Calculated properties

At the DFT (PBEsol) level, the (110) surface of cubic indium mononitride (7.1 Å thick film) shows a nearest-neighbor distance averaged over all atoms of 2.101 Å, a film thickness t from the outermost nuclear positions of 5.394 Å and a minimum nearest-neighbour distance of 2.060 Å.